Simulation summary

At the rev-vdW-DF2 level, the reaction Ir(acac)(CO)2* → Ir(CO)2* + acac* on Ir(111) precovered with 5.6 NH per nm² (1.61 nm² cell, acac: acetylacetonate) (remark: the layer has a lower arrangement that the search missed; the barrier may be far too high, as the path may not begin at the reactant's lowest pose; the layer rearranges into a higher form than its reference, and a lower one may exist; the search may have missed a lower arrangement of the layer; DFT didn't follow the whole path) shows a breaking Ir-O bond distance at the TS of 2.42 Å, a rigid-slab imaginary frequency at the first-order saddle point, given as a positive number of 37 cm^-1, a transition-state net Bader charge of the adsorbate of -0.80 e and a zero-point energy correction to the forward activation energy of -0.09 eV.